First-principles data

At the r²SCAN + a Boltzmann size-effect model level, Au3In [Pmmn] ((010) top surface, current in that plane and perpendicular to [100], single crystal with fully diffuse surfaces, with the a axis shorter than b) (remark: not checked against measurements; its bulk resistivity comes from a calculation that missed its lab check) shows a square-wire resistivity at 295 K and 5 nm linewidth of 31.9 μΩ·cm, a square-wire resistivity at 295 K and 10 nm linewidth of 22.8 μΩ·cm and a square-wire resistivity at 295 K and 20 nm linewidth of 17.7 μΩ·cm. According to optB88-vdW//rev-vdW-DF2, CHC(O)CHCC(C)CC/Ru(10-11) (remark: the same calculation in rev-vdW-DF2 missed its lab check) has a formation energy referenced to gas-phase CH4, H2O and H2 of 9.37 eV. According to LC-ωPBE-D3(BJ)/SMD//B3LYP-D4, the aqueous reaction H2O + GeH2F(SiH3) → H2 + GeHF(OH)(SiH3) (undissociated molecules at 1 mol/L in pure water, no explicit solvent) (remark: checked against only a few measurements) has a change in Gibbs energy on reaction at 25 °C of -16.1 kJ/mol. At the transition-state theory on HSE06-D3(BJ)//r²SCAN+rVV10 level, the reaction O-H* + SiMe2(tBu)(NMe2) → O-SiMe2(tBu)* + HNMe2 (SiMe2(tBu)(NMe2) = (tert-butyl)(dimethylamino)dimethylsilane) on methylated amorphous SiO2 as a model for SiOCH, with 2.8 Si–CH3 nm⁻² and 1.4 OH nm⁻² (supercell area 1.45 nm², p_gas = 10 Pa) (remark: r2SCAN+rVV10 missed its lab check on sticking probabilities; one patch of a glass that a learned potential made; the slab may have a lower form) shows a log10 of the net rate per site in s⁻¹ at 150 °C, ignoring competing reactions of -2.3, a log10 of the net rate per site in s⁻¹ at 250 °C, ignoring competing reactions of -2.5, a log10 of the net rate per site in s⁻¹ at 350 °C, ignoring competing reactions of -2.7 and a log10 of the net rate per site in s⁻¹ at 450 °C, ignoring competing reactions of -2.8. According to RPBE on r²SCAN geometries, slip by [001] on (100) in IrAl [Pm-3m] (remark: not checked against measurements) has an unstable stacking-fault energy, relaxed only along the normal of 1285 mJ/m². At the DD-PBE0 on r²SCAN+rVV10 geometries level, anatase TiO2 with 1 Sc for Ti and 1 Sb for Ti in 8 formula units (lowest arrangement found, stress-free, space group Cm) (remark: not checked against measurements) shows a calculated band-gap energy of 3.80 eV. At the transition-state theory on r²SCAN+rVV10 level, the reaction [C2H6N]* + Ru(EtCp)(dmpd) → dmpd* + [C2H6N]Ru(EtCp)* (Ru(EtCp)(dmpd) = (2,4-dimethylpentadienyl)(ethylcyclopentadienyl)ruthenium) at a full inhibitor layer of bis(dimethylamino)dimethylsilane (bound by SiMe2(NMe2)2 → SiC4H12N* + C2H6N*; 1.1 per nm²), less one molecule per cell, on clean (100)-oriented TiN surface (supercell area 1.78 nm², p_gas = 10 Pa) (remark: not checked against measurements; a structure isn't fully relaxed; from a constrained structure, not a true saddle; its electronic state is in doubt; other bonds change too; with estimated vibrations) shows a log10 of the net rate per site in s⁻¹ at 150 °C, ignoring competing reactions of -34.1, a log10 of the net rate per site in s⁻¹ at 250 °C, ignoring competing reactions of -27.9 and a log10 of the net rate per site in s⁻¹ at 350 °C, ignoring competing reactions of -23.6. According to one-shot HSE06 on r²SCAN+rVV10 orbitals and geometries, an unsupported 5-cation-layer (111) slab cleaved from ferroelectric o-ZrO2 (Pca21) (polar axis ∥ c, 2 O removed and 2 NH put in instead at each surface of a 46 Å² cell) (remark: this method missed its lab check; sensitive to the arrangement of H; the k-mesh can miss a band edge) has an IE from the bulk valence band edge (P⁺ face) of 6.22 eV and an IP (bulk VBM, P⁻ surface) of 7.62 eV.